amorphous SiO2 with 4.1×10¹⁴ OH/cm², reaction O-H* + Ru(PhEt)(Et-chd) → O-Ru(PhEt)(Et-chd·H)* (Ru(PhEt)(Et-chd) = (1-ethyl-1,4-cyclohexadiene)(ethylbenzene)ruthenium) at a full inhibitor layer of bis(dimethylamino)dimethylsilane (bound by SiMe2(NMe2)2 + H* → SiC4H12N* + C2H7N; 2.1 per nm²), less one molecule per cell,, slab cell with a surface area of 1.45 nm² | optB88-vdW//r2SCAN+rVV10 (remark: not checked against measurements; a spectator ligand has slipped on or left its metal; one patch of a glass that a learned potential made; the reference layer relaxed to a lower form; the slab has a lower form) | E_TS relative to the separated reactants 0.33 eV | surface reaction barrier starting from the adsorbed state 1.76 eV | ΔE‡ shift of the TS level by the inhibitor (inhibited − uninhibited, best site on each) 1.50 eV